Simulation summary

zincblende aluminum monophosphide by r2SCAN+rVV10 → incompressibility 92 GPa; vs measured: bulk modulus = 95 GPa
Y4BS3 in #65 by r2SCAN → incompressibility 91 GPa
Hf2SiAs3 in #115 by r2SCAN → incompressibility 124 GPa
GeO2 (germanium(IV) oxide) in #43 by r2SCAN+rVV10 → incompressibility 26 GPa; vs measured: GeO2 (tetragonal, P42/mnm): bulk modulus = 259 GPa